compound & space group & case & functional & result \\
\hline
Ni$_{3}$Ga$_{2}$Al & No. 123 & - & PBEsol & density of states within about 0.2 eV of the Fermi level 0.431 states/eV per atom \\
LaPdMnGe$_{2}$(100) surface & No. 119 & d$_{slab}$ = 4.2 Å & r2SCAN & density of states within about 0.2 eV of the Fermi level 0.489 states/eV per atom; spin polarisation near the Fermi level 47.17 %; largest spin moment on one atom 3.898 μB \\
HfZr$_{3}$CN$_{3}$ & No. 99 & - & PBEsol & density of states within about 0.2 eV of the Fermi level 0.293 states/eV per atom; shear modulus (Hill average) 174.2 GPa; Young's modulus (Hill average) 428.4 GPa; elastic constant C11 484.8 GPa; elastic constant C12 197.9 GPa; elastic constant C13 108.8 GPa \\
Ba$_{2}$Au$_{6}$AgZn(010) surface & No. 12 & d$_{slab}$ = 13.8 Å & r2SCAN & density of states within about 0.2 eV of the Fermi level 0.281 states/eV per atom \\